Computed values

According to GGA-PBEsol, GeHfO8Si2 (Pmmm) (pressure: 10 GPa) has a m_h* (harmonic average over directions) of 1.641 m_0. At the WC level, Hf2O9SnSr3 (P-3m1) (biaxially strained by +0.8% in the (0001) plane) shows a m_h* (harmonic average over directions) of 1.179 m_0. At the GGA-PBE level, Pb2SSe (R-3m) (remark: doubtful) shows a m_h* (harmonic average over directions) of 0.128 m_0. According to GGA-PBEsol, CsBaI3 (Pm-3m) (remark: doubtful) has a m_h* (harmonic average over directions) of 1.445 m_0. At the r²SCAN level, C2SiTi (P3m1) (remark: doubtful) shows a m_h* (harmonic average over directions) of 0.773 m_0. At the PBE+D3(BJ) level, W2Mo2S7Se (P3m1) (+2% biaxial strain in the (0001) plane) (remark: doubtful: the gap is so narrow that the bands may be inverted) shows a m_h* (harmonic average over directions) of 0.754 m_0. At the DFT-LDA level, cubic perovskite AgO3Ta (biaxially strained by +4.5% in the (001) plane) shows a m_h* (harmonic average over directions) of 1.528 m_0. At the DFT-LDA level, LaMgO4Y (I4mm) (remark: doubtful) shows a m_h* (harmonic average over directions) of 1.601 m_0. According to PBE+D3(BJ), Al2BrSb (Cm) (remark: doubtful) has a m_h* (harmonic average over directions) of 0.827 m_0. At the r²SCAN level, Ba2O6SnTi (P4/mmm) (remark: doubtful) shows a m_h* (harmonic average over directions) of 1.450 m_0. According to r²SCAN, LuO3Sc (P21/m) (remark: doubtful) has a m_h* (harmonic average over directions) of 0.904 m_0. At the GGA-PBE level, γ-AlLiO2 shows a m_h* (harmonic average over directions) of 2.551 m_0. According to PBEsol+D3, Al3AsP2 (P3m1) has a m_h* (harmonic average over directions) of 0.310 m_0, a Hill-averaged shear modulus G_H of 43.03 GPa, a Young's modulus E in the Hill approximation of 110.3 GPa, a second-order elastic constant C11 of 150.7 GPa and a second-order elastic constant C12 of 55.96 GPa. According to DFT-LDA, STeW (Cm) has a m_h* (harmonic average over directions) of 1.018 m_0. At the r²SCAN level, AlInLaN3 (P3m1) shows a m_h* (harmonic average over directions) of 0.677 m_0. At the r²SCAN level, Cs2F6InNa double perovskite (remark: doubtful) shows a m_h* (harmonic average over directions) of 6.019 m_0.